First-principles data

| Formula | Space group | Method | Remark | Energy of mixing ΔE_mix (reference states: LaAl2GaO6 and LaSc2GaO6, both in space group R3) [meV/atom] |
|---|---|---|---|---|
| LaScAlGaO6 | #146 | PBE0 | doubtful: it includes the strain energy of another functional's geometry | -39.15 |